Calculated properties

CaMgNi2In4 (Amm2), (010) surface, 10.5 Å film
functional: r2SCAN+rVV10
remark: doubtful: it includes the strain energy of another functional's geometry
surface energy per unit area: 1.2 J m-2

Ti$_{5}$Se$_{4}$ (1 1 0) (No. 87), film thickness 13.6 Å
functional: r2SCAN+SOC
remark: doubtful: it includes the strain energy of another functional's geometry
surface energy per unit area: 0.6 J m-2

Ba$_{2}$LaAu (1 1 0) (No. 99), film thickness 8.3 Å
functional: HSE06
remark: doubtful: it includes the strain energy of another functional's geometry
surface energy per unit area: 0.4 J m-2

Y$_{2}$PdGa (1 1 0) (No. 123), film thickness 7.4 Å
functional: PET-OMat-S (machine-learned potential)
surface energy per unit area: 1.0 J m-2

BaCaZnIn (1 1 0) (No. 216), film thickness 13.9 Å
functional: PET-OMat-S (machine-learned potential)
surface energy per unit area: 0.4 J m-2

V$_{2}$WSi$_{2}$ (1 0 0) (No. 127), film thickness 19.3 Å
functional: r2SCAN+SOC
remark: doubtful: it includes the strain energy of another functional's geometry
surface energy per unit area: 2.5 J m-2

Ti$_{2}$Pt$_{2}$InBi (1 1 0) (No. 122), film thickness 6.6 Å
functional: rMS-RPBEl
remark: doubtful: it includes the strain energy of another functional's geometry
surface energy per unit area: 1.5 J m-2

FeCo$_{8}$ (1 0 0) (No. 139), film thickness 14.8 Å
functional: PET-OMat-S (machine-learned potential)
surface energy per unit area: 2.5 J m-2

CsAuClF$_{2}$ (0 1 0) (No. 12), film thickness 9.8 Å
functional: r²SCAN
surface energy per unit area: 0.2 J m-2

CaSn2S5 (P-1), (010) surface, 12.8 Å film
functional: r2SCAN+SOC
remark: doubtful: it includes the strain energy of another functional's geometry
surface energy per unit area: 0.5 J m-2

RbCl$_{2}$ (1 0 0) (No. 139), film thickness 11.2 Å
functional: r²SCAN
surface energy per unit area: 0.3 J m-2

Au$_{2}$Cu$_{3}$ (0 0 1) (No. 71), film thickness 14.6 Å
functional: PBEsol
surface energy per unit area: 1.2 J m-2
experimental value: Cu0.6Au0.4 (alloy): mean surface energy 0.93 J/m² (1123 K)

InGa$_{2}$B$_{2}$Sb$_{5}$ (11$\bar{2}$0) (No. 160), film thickness 6.1 Å
functional: PBEsol
surface energy per unit area: 0.3 J m-2

Mg2Si (Pnma), (001) surface, 16.0 Å film
functional: r²SCAN
surface energy per unit area: 0.8 J m-2

Pt$_{5}$Al (10$\bar{1}$0) (No. 189), film thickness 12.4 Å
functional: HSE06
remark: doubtful: it includes the strain energy of another functional's geometry
surface energy per unit area: 1.9 J m-2

Hf$_{2}$TiNi (1 1 0) (No. 123), film thickness 6.6 Å
functional: r²SCAN
surface energy per unit area: 1.8 J m-2

NbWMo$_{2}$ (0 1 0) (No. 71), film thickness 9.0 Å
functional: vdW-DF3-opt2
remark: doubtful: it includes the strain energy of another functional's geometry
surface energy per unit area: 3.1 J m-2

MgIn$_{6}$Sn$_{2}$ (11$\bar{2}$0) (No. 164), film thickness 7.8 Å
functional: r²SCAN
surface energy per unit area: 0.4 J m-2

Co$_{3}$Ni$_{2}$ (11$\bar{2}$0) (No. 166), film thickness 7.3 Å
functional: SevenNet-0 (machine-learned potential)
surface energy per unit area: 2.2 J m-2

Ga$_{4}$AlSb$_{5}$ (1 0 0) (No. 82), film thickness 9.7 Å
functional: HISS
remark: doubtful: it includes the strain energy of another functional's geometry
surface energy per unit area: 0.9 J m-2

Cs2PtH4 (P42/mnm), (100) surface, 15.2 Å film
functional: vdW-DF3-opt1
remark: doubtful: it includes the strain energy of another functional's geometry
surface energy per unit area: 0.2 J m-2

ZrNi5B2 (Immm), (100) surface, 8.4 Å film
functional: r2SCAN+SOC
remark: doubtful: it includes the strain energy of another functional's geometry
surface energy per unit area: 2.6 J m-2

MgAg3ZnGa (P21/m), (100) surface, 22.2 Å film
functional: r2SCAN+SOC
remark: doubtful: it includes the strain energy of another functional's geometry
surface energy per unit area: 1.0 J m-2

HfTa5Mo4 (P4/mmm), (110) surface, 9.1 Å film
functional: r²SCAN
surface energy per unit area: 2.6 J m-2

CrRh$_{3}$ (11$\bar{2}$0) (No. 187), film thickness 4.0 Å
functional: r²SCAN
surface energy per unit area: 2.7 J m-2

CsLiHgF$_{6}$ (11$\bar{2}$0) (No. 149), film thickness 8.2 Å
functional: PET-MAD-S 1.6 (machine-learned potential)
remark: doubtful: the cells may differ in a second way, such as a distortion that only some of them made, so their differences needn't come from the stated change
surface energy per unit area: 0.3 J m-2

LaZnAl (1 1 0) (No. 12), film thickness 7.9 Å
functional: PET-OMat-S (machine-learned potential)
surface energy per unit area: 1.2 J m-2

BaPb$_{4}$Se$_{5}$ (0 1 0) (No. 71), film thickness 9.3 Å
functional: PET-OMat-S (machine-learned potential)
surface energy per unit area: 0.2 J m-2

Ni$_{3}$InAl$_{2}$ (1 1 0) (No. 123), film thickness 6.2 Å
functional: r2SCAN+rVV10
remark: doubtful: it includes the strain energy of another functional's geometry
surface energy per unit area: 1.7 J m-2

Sn$_{2}$MnTe$_{4}$ (1 0 0) (No. 12), film thickness 13.5 Å
functional: HSE06
remark: doubtful: it includes the strain energy of another functional's geometry
surface energy per unit area: 0.2 J m-2

TiCoSn (1 0 0) (No. 62), film thickness 12.4 Å
functional: LDA
remark: doubtful: it includes the strain energy of another functional's geometry
surface energy per unit area: 1.9 J m-2

hexagonal lanthanum oxide (10$\bar{1}$1) (No. 164), film thickness 8.9 Å
functional: HSE06
surface energy per unit area: 1.1 J m-2